DFT results

Os2 Zr1 (P6$_3$/mmc), Hf-on-Zr substitution, 1 in 12 / r2SCAN meta-GGA / substitutional energy 0.01 eV
Al2 Au1 Co1 In2 (R-3m), (11-20) surface plane, 8.4 Å film / DFT (PBEsol) (remark: doubtful: it includes the strain energy of another functional's geometry) / specific surface energy 1.16 J m-2
LaYAl2O6 (R32), neutral Al-on-La antisite, 40-atom cell / HSE06@PBE / theoretical largest energy gap near the Fermi level 6.201 eV / theoretical occupied-unoccupied gap 6.201 eV
Hf2Ni3Si4 (Cmce), (110) surface, 9.6 Å film / r2SCAN meta-GGA / specific surface energy 2.05 J m-2
Co1 Rh1 (R-3m), (11-20) surface plane, 4.0 Å film / DFT (PBE) / average nearest-neighbor distance ⟨d$_{NN}$⟩ 2.439 angstrom / distance between the top and bottom atomic planes of the slab 2.549 angstrom / closest atom–atom distance 2.236 angstrom
Ni2 Si2 Y1 (I4/mmm) / r2SCAN meta-GGA / electronic density of states near the Fermi level (within about 0.2 eV) 0.572 states/eV per atom
Ti2SiGe (Pmmm), neutral Ge vacancy, 32-atom cell / DFT (PBEsol) / electronic density of states near the Fermi level (within about 0.4 eV) 0.744 states/eV per atom
Nb1 S4 Sn1 (P2/m), two-dimensional structure, 2 layers / DFT-LDA / work function 5.98 eV
Al1 Ga1 N2 (R3m), (11-20) surface plane, 6.3 Å film / rSCAN (remark: doubtful: it includes the strain energy of another functional's geometry) / specific surface energy 2.19 J m-2
N1 Ti1 (P6$_3$/mmc), neutral vacant N site, 36-atom cell / DFT (PBE) / electronic density of states near the Fermi level (within about 0.4 eV) 0.384 states/eV per atom
Sn2SeS3 (P-3m1), sheet, 3 layers / PBE+D3(BJ) / CBM depth below vacuum 5.24 eV
hexagonal CrSi$_2$, (0001) surface plane, 4.2 Å film / MACE-MPA-0 (machine-learned potential) / specific surface energy 1.67 J m-2
NiCu2 (I4/mmm), (001) surface, 10.6 Å film / DFT (PBE) (remark: doubtful) / electronic density of states near the Fermi level (within about 0.2 eV) 0.683 states/eV per atom
cubic perovskite KMgF$_3$, Bi-on-Mg substitution, 1 in 7 / DFT (PBEsol) / theoretical largest energy gap near the Fermi level 4.711 eV / theoretical occupied-unoccupied gap 0.000 eV
Co1 Ru2 Sn1 (Fm-3m), (110) surface plane, 6.5 Å film / DFT (PBEsol) / work function 4.67 eV
B1 Na1 Pt3 (P6/mmm), Se-on-B substitution, 16.7% Se / r2SCAN meta-GGA / electronic density of states near the Fermi level (within about 0.4 eV) 0.283 states/eV per atom